First-principles data

compound  symmetry  case  theory  average isomer shift relative to CaSnO₃ or SnO₂ [mm/s]
YZnSn2  P4/nmm  119Sn Mössbauer spectrum  r²SCAN  2.13
Mg2Sn3  Imma  119Sn Mössbauer spectrum  r²SCAN  2.54
SrCaMg₂Sn₂  P3m1, #156  Sn-119 Mossbauer data  r²SCAN  1.79
In₂Sn₃F₈  C2/c, #15  Sn-119 Mossbauer data  r²SCAN+rVV10  3.13